Computed values

chalcopyrite lithium gallium diselenide by GGA-PBEsol (remark: without LO-TO splitting) -> ω_max(Γ) 343 cm-1
zinc-blende AlP (space group F-43m), +1% biaxial strain in the (001) plane by GGA-PBEsol (remark: without LO-TO splitting) -> ω_max(Γ) 430 cm-1 [observed: unstrained AlP (zincblende, F-43m): zone-centre TO phonon = 54.5 meV]
cubic Nb1 V1 (space group Pm-3m), constrained to the VMn lattice by MACE-MPA-0 (machine-learned potential) (remark: without LO-TO splitting) -> ω_max(Γ) 335 cm-1
tetragonal Ni1 Ru1 (space group P4/mmm) by PET-OMat-S (machine-learned potential) (remark: without LO-TO splitting) -> ω_max(Γ) 231 cm-1
half-Heusler MgCuSn by PET-OMAD-S (machine-learned potential) (remark: without LO-TO splitting) -> ω_max(Γ) 229 cm-1
wurtzite magnesium telluride (space group P6_3mc) by PET-OMAD-S (machine-learned potential) (remark: without LO-TO splitting) -> ω_max(Γ) 259 cm-1
cubic Hf1 Ir3 (space group Pm-3m), (001) in-plane biaxial strain of +1.2% by GGA-PBEsol (remark: without LO-TO splitting) -> ω_max(Γ) 175 cm-1
CsCl-type RuSi (space group Pm-3m) by GGA-PBE (remark: without LO-TO splitting) -> ω_max(Γ) 222 cm-1
hexagonal ordered Zr0.5Hf0.5NbN2 (space group P-6m2) by GGA-PBEsol (remark: without LO-TO splitting) -> ω_max(Γ) 653 cm-1
rhombohedral Cl1 Cs1 O3 (space group R3m) by GGA-PBEsol (remark: without LO-TO splitting) -> ω_max(Γ) 899 cm-1
CsCl-type AuZn by PET-OMat-S (machine-learned potential) (remark: without LO-TO splitting) -> ω_max(Γ) 129 cm-1
trigonal C1 Ta1 V1 (space group P3m1) by PET-MAD-S 1.6 (machine-learned potential) (remark: without LO-TO splitting) -> ω_max(Γ) 657 cm-1